## ClFMg2O8Ru2 (space group Cm)
PBEsol+DMFT results
calculated band gap: 0.0 eV

## AuLi4 (space group I4/mmm)
PBEsol results
ΔEf: -0.2 eV atom⁻¹

## FeLiO6Pb2 (space group R3)
LDA results
volume: 11 A^3/atom

## TaAu5 (space group P4/mmm)
HSE06 results
bulk modulus B0: 164 GPa

## CdCl6NaRbSn (space group R3)
PET-MAD-S 1.6 (machine-learned potential) results
remark: without LO-TO splitting
top zone-centre optical mode: 256 cm-1

## Yb2BiTe (space group R-3m)
r²SCAN results
remark: doubtful: it relaxed to a cell whose proportions differ from the given one's by over 8%
ΔEf: -1.4 eV atom⁻¹

## Ba2AuCu (space group R3m), +2.4% uniaxial strain along [1-100]
HSE06 results
electronic density of states near the Fermi level (within about 0.2 eV): 0.499 states/eV per atom
average Fermi velocity: 3.994 10⁵ m/s
E(ε) − E(0): 2.380 meV per atom
uniaxial stress (+ tensile, − compressive): 0.825 GPa

## CaMnO8Se2 (space group C2/m), on the lattice of CaMnS2O8
r2SCAN0 results
highest spin moment of any atom: 4.435 μB

## F6GaV (space group R-3)
WC results
remark: doubtful: it includes the strain energy of another functional's geometry
ΔEf: -2.8 eV atom⁻¹

## CsF7GaLu (space group Amm2)
r²SCAN results
average electron effective mass: 0.62 mₑ

## BaGaKO3 (space group C2/m)
HSE06 results
ΔEf: -1.9 eV atom⁻¹

## PbCl4 (space group I-42m), at 4.5 GPa
PET-OMat-S+D3(BJ) (machine-learned potential) results
min. optical phonon freq. at Γ (imag. as negative): 61.19 cm-1

## HgMg2Te6Zn3 (space group P3m1)
SevenNet-l3i5 (machine-learned potential) results
GH: 15.14 GPa
Young's modulus E in the Hill approximation: 40.01 GPa
single-crystal elastic constant C11: 61.26 GPa
single-crystal elastic constant C12: 26.59 GPa
single-crystal elastic constant C13: 22.62 GPa
single-crystal elastic constant C33: 68.93 GPa

## CaHg2Mg2 (space group I4/mmm)
r²SCAN results
electronic density of states near the Fermi level (within about 0.2 eV): 0.489 states/eV per atom

## Cu2PS4 (space group I-42m), +1.2% biaxial strain in the (001) plane
PBEsol results
remark: without LO-TO splitting
top zone-centre optical mode: 508 cm-1

## Cu4FeS4 (space group I-42m), at 4.5 GPa
r²SCAN results
remark: without LO-TO splitting
top zone-centre optical mode: 399 cm-1